Simulation summary

When vanadium monoxide in P6_3/mmc (temperature: 300) is calculated with Boltzmann equation in r²SCAN+U (remark: without scattering by spins), the mean lattice thermal conductivity in r2SCAN+U at 300 K is 57.7 W/(m K), the lattice thermal conductivity in its worst direction at 300 K by the Boltzmann equation in r2SCAN+U is 56.04 W/(m K) and the ratio of the best direction's lattice thermal conductivity to the worst's at 300 K by the Boltzmann equation in r2SCAN+U is 1.09.